DFT results

compound; space group; case; theory; remark; result
orthorhombic HfPtGe(013) surface; Pnma, no. 62; -; r2SCAN; -; work function Φ 4.43 eV
rhombohedral GaGeSe; R-3m, no. 166; -; a fit to the RPA's screening (on r2SCAN's bands); -; screening parameter 1.19 Å⁻¹
monoclinic TiNb2O7(001) surface; Cm, no. 8; -; r2SCAN; -; γ_surf 0.66 J m-2
SrAu3In3; Pmmn; interstitial H; r2SCAN; -; "binding energy of a single interstitial H atom -0.51 eV; change in cell volume induced by one extra hydrogen atom 3.6 Å³; change in the cell's net magnetic moment due to a single hydrogen interstitial 0.00 Bohr magnetons"
La4Ni3RuSi4; P-4m2; -; r2SCAN; -; volume 20.5 Å3/atom
tetragonal La16Pd15GeSb32(110) surface; I-42m, no. 121; -; r2SCAN+rVV10; -; γ_surf 1.01 J m-2
monoclinic Ni8Si2P(201) surface; C2/m, no. 12; nonmagnetic calculation; r2SCAN; -; work function Φ 4.57 eV
tetragonal La16RhSi11(130) surface; P-4, no. 81; -; r2SCAN; -; γ_surf 1.01 J m-2
Fe4Co; I4/mmm; (110) surface; RPBE; on (110), nearest to Fe; RPBE activation energy for H2 dissociation from the gas phase 0.097 eV
trigonal SrZn7O8; P3m1, no. 156; v_O defect; the study of a defect (r2SCAN, against HSE06's band edges); -; mid-gap defect formation energy in the most favourable chemical-potential limit -1.01 eV
cubic Pt7Ge; Fm-3m, no. 225; v_Pt (q = 0) defect; r2SCAN with the RPA's correction; -; V_Pt formation energy (RPA-corrected) 0.86 eV
triclinic La5Mn5O16; P1, no. 1; v_O (q = 0) defect; r2SCAN; -; ΔM_tot per vacancy 2 Bohr magnetons
triclinic TiGe16Si15S48; P1, no. 1; gap: HSE06, wavelength: 589, thickness: 500; r2SCAN+D4 with independent particles and HSE06's gap, where absorption reaches 1 per μm; -; optical absorption edge taken at α = 1 μm⁻¹ 2.61 eV
tetragonal NdScSb; I4/mmm, no. 139; -; r2SCAN+rVV10; 4f moments left out; net magnetization 0.00 μB per atom
monoclinic Na2LaCu2Te4; C2/m, no. 12; -; r2SCAN+rVV10; -; "density 5.33 g cm⁻³; E_compound − E_competing phases 67 meV/atom; energy of cohesion 3.64 eV/atom; DOS at the Fermi level 0.38 per eV per atom"
orthorhombic YNiGa(210) surface; Pnma, no. 62; nonmagnetic calculation; r2SCAN; -; γ_surf 1.39 J m-2